[PBEsol] a single Al adatom on Cu(111) (remark: the same calculation in r2SCAN+rVV10 missed its lab check on metal adatoms): ΔE_ads from the free atom (negative = exothermic) = -3.386 eV
[PBEsol] a single W adatom on one layer of pseudomorphic Rh on Ru(0001) (remark: the same calculation in r2SCAN+rVV10 missed its lab check on metal adatoms; the added element's arrangement is assumed): ΔE_ads from the free atom (negative = exothermic) = -7.090 eV